First-principles data

GFN1-xTB (tight binding) predicts that GeSi2N4 [Pm] (-1.2% (100) biaxial strain) has a volume of 12 Å³/atom.
GGA-PBE gives Ba2ZrPbO6 [P4/mmm] a formation energy of -2.5 eV/atom.
HSE gives Rb2Pt3S4 [Fmmm] a computed smallest direct gap of 2.598 eV.
PET-OMat-S+D3(BJ) (machine-learned potential) predicts that AlB7N8 [Imm2] has a volume of 9 Å³/atom.
DFT-LDA predicts that Au3Ag2Cu2Al2 [P3m1] (at p = 3 GPa) has a density of states within about 0.2 eV of the Fermi level of 0.271 states/eV per atom.
GGA-PBE gives C54 TiSi2 [Fddd] (uniaxial strain ε = -0.75% along [100]) a computed band gap of 0.0 eV. Experimentally, unstrained TiSi2 (face-centred orthorhombic, Fddd) has a band gap of 0 eV (a metal, no gap).
SCAN predicts that Sb2GaP3 [P3m1] (remark: doubtful: it includes the strain energy of another functional's geometry) has a formation energy of 0.1 eV/atom.
GGA-PBE gives Ag2LiScF6 [Fm-3m] (at p = 6 GPa) a shear modulus (Hill average) of 29.12 GPa, a Young's modulus (Hill average) of 78.59 GPa, an elastic constant C11 of 135.7 GPa, an elastic constant C12 of 62.72 GPa and an elastic constant C44 of 25.03 GPa.
GGA-PBEsol gives MgZnTe2 [P3m1] (remark: without LO-TO splitting) a highest zone-center phonon of 264 cm-1.
rigid-ion Morse (force field) predicts that TiSi2O6 [C2] (+0.75% (001) biaxial strain) (remark: without LO-TO splitting) has a highest zone-center phonon of 1033 cm-1.
GGA-PBEsol predicts that ScSn3Si4 [Pm-3m] ((001)-plane biaxial strain: +1.5%, cell clamped out of plane) has a density of states within about 0.2 eV of the Fermi level of 0.599 states/eV per atom, an energy relative to the unstrained cell of 5.335 meV/atom and a mean in-plane stress, positive in tension of 2.490 GPa.
r²SCAN predicts that HgCd3S2Se2 [P3m1] (-1% (0001) biaxial strain) has an energy relative to the unstrained cell of 1.764 meV/atom and a mean in-plane stress, positive in tension of -0.902 GPa.